Ba7Bi2SbO2 (space group I4/mmm)
functional: r2SCAN+rVV10
volume: 34.5 Å³ per atom

Ti4PdZn (space group P4/mmm)
functional: r2SCAN
volume: 16.0 Å³ per atom

Zn5Ga2Al (space group Pbam)
functional: r2SCAN
volume: 15.2 Å³ per atom

Ti3Cu4In2 (space group P-3m1)
functional: r2SCAN
volume: 15.3 Å³ per atom

PbHgNpBr6 (space group P-31c)
functional: r2SCAN+rVV10
volume: 39.0 Å³ per atom

TlScW2O8 (space group C2/c)
functional: r2SCAN
volume: 12.6 Å³ per atom

SrMg8Pd4 (space group I4/mmm)
functional: r2SCAN
volume: 19.6 Å³ per atom

Ag2Au7Al2 (space group Imm2)
functional: r2SCAN
volume: 17.3 Å³ per atom

CuMn4O8 (space group C2/m)
functional: r2SCAN+U
volume: 11.7 Å³ per atom

Fe6Co5Ir (space group Immm)
functional: r2SCAN
volume: 11.9 Å³ per atom

Sr3Pd4Ge4 (space group I-43m)
functional: r2SCAN
volume: 22.0 Å³ per atom

MnPdAuZn (space group I-4m2)
functional: r2SCAN
volume: 15.2 Å³ per atom

Na2PuSbTe4 (space group P2/m)
functional: r2SCAN+rVV10
volume: 31.9 Å³ per atom

Gd4Co3Ga16 (space group P4/mmm)
functional: r2SCAN
volume: 17.3 Å³ per atom

Ca12Cu6Al (space group Im-3)
functional: r2SCAN
volume: 28.3 Å³ per atom

Sc2TiCo5Si2 (space group P4/mbm)
functional: r2SCAN
volume: 13.4 Å³ per atom

LaFe2Al9 (space group I41/amd)
functional: r2SCAN
volume: 16.2 Å³ per atom

CaBi2Te4 (space group R-3m)
functional: r2SCAN+rVV10
volume: 34.4 Å³ per atom

Sc3Ni6P5 (space group Pmmn)
functional: r2SCAN
volume: 13.1 Å³ per atom

TlSrCl3 (space group Cmcm)
functional: r2SCAN+rVV10
volume: 30.2 Å³ per atom

RbZnPuF6 (space group Imma)
functional: r2SCAN
volume: 16.3 Å³ per atom

Lu3Tl5 (space group Cmcm)
functional: r2SCAN
volume: 25.5 Å³ per atom

Sc3Mg4Ag (space group P4/mmm)
functional: r2SCAN
volume: 21.9 Å³ per atom

K2Co3AcF12 (space group R-3)
functional: r2SCAN+U
volume: 15.0 Å³ per atom